Computed values

- cubic titanium carbide TiC (space group No. 225), hafnium incorporated on the titanium sublattice: RPBE on r2SCAN geometries (remark: not checked against measurements) solution energy of Hf relative to bulk Hf and bulk Ti 0.26 eV
- hydrogenated amorphous silicon carbonitride (SiCN:H) with 21% H (modelled as Si46N32C26H28), reaction Si-N + HCl → Si-Cl + H-N of one molecule with one Si-N bond, at one 1.71 Å bond picked for a low transition state and as typical, with the attacked Si bonded to 1 H and 3 N, and the leaving N to 1 H and 2 Si at angles of 92° and 131° to the bond, before the molecule comes: r2SCAN+rVV10 (remark: the glass is a bond-switching model) Bader atomic charge Q of the attacked silicon centre 2.97 e, atoms-in-molecules (AIM) net charge of the leaving nitrogen -2.02 e